non-crystalline HfO2 with 6.7 surface OH groups per square nanometer, reaction Hf(NMe2)4 → HfC8H24N4(H)* (in which the surface's O-H bond parts, with what it took from the surface in brackets; Hf(NMe2)4 = tetrakis(dimethylamido)hafnium) at a full inhibitor layer of methanesulfonic acid (bound by MeSO3H + OH* → CH3SO3* + H2O; 4.2 per nm²), less one molecule per cell,, 10 Pa gas pressure, 1.19 nm² cell by transition-state theory on ωB97M-V//r2SCAN+rVV10 (remark: not checked against measurements; one patch of a glass that a learned potential made; the product can fall back, so it assumes a further step that takes 1 s; the reference layer relaxed to a lower form; with estimated vibrations) → log10 of the net rate per site in s⁻¹ at 150 °C, ignoring competing reactions -5.1, log10 of the net rate per site in s⁻¹ at 250 °C, ignoring competing reactions -8.1, log10 of the net rate per site in s⁻¹ at 350 °C, ignoring competing reactions -10.1